First-principles data

1. niobium(III) nitride (NbN) (P-6m2, No. 187), Co diffusion by exchange with a vacancy, Nb-site substitutional–vacancy pair, vacancy also on the Nb site: r2SCAN (remark: not checked against measurements) binding energy of the solute–vacancy pair (positive values mean binding) 0.49 eV
2. IGZO (ZnInGaO4) (R3m, No. 160), Li_{Zn}: r2SCAN unpaired electron number in the q = +2 state 1, unpaired electron number in the q = +1 state 0.0, unpaired electron number in the q = 0 state 1, unpaired electron number in the q = -1 state 0.0
3. phosphorus at the Σ5 (210)[001] symmetric tilt grain boundary in bcc molybdenum, areal solute density 1/0.89 nm⁻²: PBEsol (remark: only its sign in r2SCAN was checked against measurements) change in Griffith work of interfacial separation per solute atom (Rice-Wang, negative if embrittling), solute at the energetically preferred site on either fracture surface -0.73 eV
4. In-Ga-Zn oxide (amorphous, 3:2:1 metal atomic ratio), O atom (bonded to 3 In and 1 Zn; 2.99 Å from the defect) at interstitial H (charge -1; as a hydroxyl; nearest metals Ga at 2.3 Å, Zn at 2.5 Å, Ga at 2.6 Å, In at 2.8 Å and In at 2.8 Å): r2SCAN (remark: not checked against measurements; a learned potential made the glass; metals trap two of the electrons, and in HSE06 such forms are almost never as stable as charge +1; includes a lasting rearrangement of the glass; without the cell's charged background, about 0.2 eV higher per unit of positive charge; with the core hole its sign may differ) initial-state oxygen 1s core-electron binding energy minus its mean value in the film without defects -0.11 eV, initial-state oxygen 1s core-electron binding energy minus that of the same atom without the defect -0.25 eV
5. the gas-phase reaction BCl2(OtBu) → BCl2 + OtBu: a collision-limit estimate on r2SCAN-D4//PBE0-D3(BJ) (remark: not checked against measurements) log10 of an upper bound on the high-pressure rate constant in s⁻¹ at 200 °C -38.6, log10 of an upper bound on the high-pressure rate constant in s⁻¹ at 300 °C -28.4, log10 of an upper bound on the high-pressure rate constant in s⁻¹ at 400 °C -21.2
6. gas-phase dissociation SiF4(NMe3)⁺ (in loosely held pieces) → SiF3(NMe3) + F⁺: ωB97M-V//ωB97X-D3(BJ) (remark: not checked against measurements) energy change on dissociation at 0 K 16.13 eV
7. gaseous SbEt3, name: triethylantimony: binary-encounter-Bethe (BEB) theory on Hartree-Fock orbitals with an ωB97M-V threshold (remark: not checked against measurements) peak electron-impact total ionization cross section (TICS) 21.5 Å², electron energy E_max at peak ionization cross section 68 eV
8. one He atom on free-standing graphene with a Stone-Wales defect: HSE06-D3(BJ) on r2SCAN+rVV10 geometries (remark: r2SCAN+rVV10 missed its lab check on the few such cases measured; partly strain, at r2SCAN+rVV10's lattice constant) permeation transition-state energy relative to the gas phase 5.47 eV, permeation barrier from the physisorbed state 5.49 eV
9. Si dangling bond back-bonded to three C atoms near the SiO2/4H-SiC(11-20) interface, interface 2, 0.8 Å inside the 4H-SiC: TASK (remark: one site in one model; shallow levels aren't counted) equilibrium charge state for EF = E_VBM of 4H-SiC 1 e, stable charge state for EF at the 4H-SiC conduction band minimum -1 e
10. bare cobalt(0001), reaction Ru(tmm)(CO)3 → C7H5O3Ru* + H* (by C-H scission; Ru(tmm)(CO)3 = tricarbonyl(trimethylenemethane)ruthenium) at a full inhibitor layer of aniline (bound by aniline → C6H6N* + ½ H2; 2.0 per nm²), 1.47 nm² of surface per supercell: r2SCAN+rVV10 (remark: not checked against measurements; the inhibitors move aside, over an unknown barrier; the top may be a constrained point on the way into the layer) apparent barrier (transition state vs. separated reactants) 0.01 eV, increase in TS energy caused by the inhibitor, relative to the uninhibited surface, each at its best site 2.39 eV
11. hydroxylated m-ZrO2(-111) surface (4.5 bridging OH/nm²), reaction O-H* + HfCp2Me2 → O-Hf(C5H5)Me2* + CpH (HfCp2Me2 = bis(cyclopentadienyl)dimethylhafnium), 1.33 nm² of surface per supercell: rev-vdW-DF2//r2SCAN+rVV10 (remark: r2SCAN+rVV10 missed its lab check on barriers; a lower path may exist) apparent barrier (transition state vs. separated reactants) -0.04 eV
12. Ca3Tl5 (Cmcm, No. 63), r2SCAN cell and atomic positions, with c > a > b: HSE06 ballistic conductance per unit area across the (111) plane 0.292 ×10¹⁵ S/m²
13. interstitial H atom in the vicinity of the a-HfO2/a-In2O3 interface, 0.5 Å inside a-HfO2 from interface 2, coordinated by 1 O (q = +1) or 2 In (q = -1): HISS (remark: one site in one model; shallow levels aren't counted; its depth differs with its charge) stable charge state across the a-In2O3 band gap 1 e
14. amorphous oxide of In and Zn in the atomic ratio 1:1, In atom (neighbours O at 2.15, 2.19, 2.21, 2.22, 2.36 and 2.40 Å; nearest metal In at 3.22 Å; 3.24 Å from the defect) at interstitial H (charge 0; as H on metal; nearest metals Zn at 1.7 Å, Zn at 1.9 Å, Zn at 2.5 Å, Zn at 3.1 Å and Zn at 3.1 Å): HSE06 on r2SCAN geometries (remark: a learned potential made the glass; the structure isn't a minimum in HSE06; this form is never the stable one in HSE06) s-orbital spin population in the atom's PAW sphere -0.001 electrons, spin-up minus spin-down p occupancy of the atom's PAW sphere -0.001 electrons, d-orbital spin population in the atom's PAW sphere 0.000 electrons
15. W (Im-3m), I trapped at a vacancy, I next to 14 W, including the vacancy's formation, I taken from I2 gas: RPBE on rescaled r2SCAN geometries (remark: not checked against measurements) E_sol (no ZPE) 5.19 eV, E_sol incl. r2SCAN ZPE 5.21 eV
16. tetragonal (P42/nmc) ZrO2 with Ti on 6.25% of the cation sites, clamped to the polar phase's (111) plane at -2% biaxial strain, in its own lowest orientation, one quasi-random Zr30Ti2O64 cell: r2SCAN+rVV10 (remark: not checked against measurements) smallest of the three pseudocubic lattice parameters 5.062 Å, middle pseudocubic lattice parameter 5.068 Å, long-axis lattice parameter of the pseudocubic cell 5.225 Å
17. amorphous Si3N4 slab terminated by NH2 (4.3 nm⁻²) and NH (4.3 nm⁻²), O atom (bonded to Ru; accepting 2 H bonds from N) of intact adsorbed RuO4, adsorption density 0.86 nm⁻²: PBEsol ΔSCF on r2SCAN+rVV10 geometries (remark: its lab check passed, but had no case like this; one small patch, and a learned potential made the glass; the surface is metastable, as it has a lower form; a bond of the surface opens; less sure, as electrons probably drifted into a level that the hole pulls down) O 1s core-electron binding energy (CEBE) from the adsorbate-free substrate's vacuum level on a scale anchored to one measured line 534.51 eV
18. Si(100)-(2×1), with one NH2 and one H on each dimer, and every NH2 on the same side of the row, recoil ejection of H from the surface, kick along the outward normal to the H atom, which has 1 H-N bond to the surface and is outermost, 1.18 nm² cell at 0 K: r2SCAN (remark: this method missed its lab check on differences between elements' cohesive energies) single-point removal energy of neutral H with no geometry optimization 4.65 eV
19. a free-standing (100) film of 6 cation layers cut from antipolar orthorhombic (Pbca) HfO2, indexed on a 10.0 × 5.2 × 5.0 Å cell, with 1 NH3 taken up on each face per 26 Å² cell: r2SCAN+rVV10 (remark: not checked against measurements) surface stress σs parallel to the 5.04 Å side of the cell (+ tensile, − compressive) -2.35 N/m, tension-positive surface stress at right angles to the cell's 5.04 Å side 0.35 N/m, absolute in-plane shear surface stress parallel to the 5.04 Å cell edge 0.00 N/m
20. the Si vacancy on Ni/Si-terminated δ-Ni2Si(101), ideal cut, lowest-energy termination: PBEsol (remark: not checked against measurements) effective energy of formation at 300 °C with respect to the bulk stoichiometric crystal 0.87 eV
21. 4H-carborundum, Ca_{C}, 4H polytype, hexagonal (h) C site, charge -1, 1 unpaired electron, Ca relaxed off the site, no free-carrier scattering, 1e20 defects/cm³, averaged over directions: r2SCAN + T-matrix and Boltzmann transport (remark: this method missed its lab check on dopants that give free carriers; the defect's scattering is probably a little low; leaves out scattering by the defect's spin or reorientation; rough, as an atom is too loosely held to be harmonic; its structure depends on the supercell's size) lattice thermal conductivity at room temperature with defect scattering from force-constant changes only 175 W/m·K
22. Lu3TlC (Pm-3m, No. 221), r2SCAN-relaxed structure: PBEsol + Boltzmann transport with a constant mean free path (remark: not checked against measurements; its Fermi surface is small, so slight doping could change this greatly) three-axis average of the transverse orbital MR at a field-mean free path product of 100 T nm 8.0 %, three-axis average of the transverse orbital MR at a field-mean free path product of 1000 T nm 220 %, orbital contribution to the longitudinal magnetoresistance at Bλ = 100 T nm, averaged over x, y and z 2.0 %, orbital contribution to the longitudinal magnetoresistance at Bλ = 1000 T nm, averaged over x, y and z 16 %
23. single W adatom on the Cu(100) surface alloy with 25 at.% Sn in the outermost layer: transition-state theory on r2SCAN+rVV10 (remark: not checked against measurements; the adatom is metastable, as it's lower once it enters or rearranges the surface; the added element's arrangement is assumed) site-to-site jump frequency per path along the easiest direction at 25 °C 2e+06 s⁻¹, site-to-site jump frequency per path along the easiest direction at 100 °C 3e+07 s⁻¹, site-to-site jump frequency per path along the easiest direction at 250 °C 6.8e+08 s⁻¹, site-to-site jump frequency per path along the easiest direction at 400 °C 3.9e+09 s⁻¹
24. the aqueous cleavage of the Si-N bond of Si(NH2)F2-NH2 (a cluster model of silicon nitride) by HF with H3O⁺, 3 further explicit waters, etchant at 1 mol/L, its parts already together, associative path: ωB97M-V/C-PCM//B3LYP-D4 (remark: this method missed its lab check) ΔG of the reactant complex vs. separated reactants (25 °C) 8.8 kJ/mol, G_rel of the 1st intermediate (adduct, T = 25 °C, referenced to separated reactants) -56.6 kJ/mol, ΔG(separated reactants → adduct Int2) at 25 °C -60.0 kJ/mol, Int3 adduct free energy vs. free reactants (25 °C) -98.8 kJ/mol, free energy of the Si–O bond-forming transition state TS3 relative to the isolated reactants at 25 °C -94.9 kJ/mol, Gibbs free energy of the fourth intermediate (adduct) relative to the separated reactants at 25 °C -150.9 kJ/mol